Calculated properties

At the ωB97X-D3(BJ) level, gaseous Co(iPr-amd)2 (name: bis(N,N'-diisopropylacetamidinato)cobalt) shows a Hirshfeld charge of the cobalt atom of 0.34 e, a Hirshfeld charge on each N,N'-diisopropylacetamidinato ligand of -0.17 e, an unpaired spin population on cobalt from Hirshfeld analysis of 2.67 and a Hirshfeld spin population on each N,N'-diisopropylacetamidinato ligand of 0.17.